I41md NbP(001) on R-3c Ba3W2O9(11-20) by r2SCAN+rVV10 => shortest interfacial contact distance 2.96 Å, dipole potential step across the interface 0.66 eV
I-42d CuBS2(101) on P3221 SiO2(10-10) by r2SCAN+rVV10 => shortest interfacial contact distance 1.33 Å
LaRu2(111)/InSb(111)A interface by r2SCAN+rVV10 => shortest interfacial contact distance 2.56 Å
TaB(010)/RaF2(111) interface by r2SCAN+rVV10 => shortest interfacial contact distance 2.04 Å, dipole potential step across the interface 1.54 eV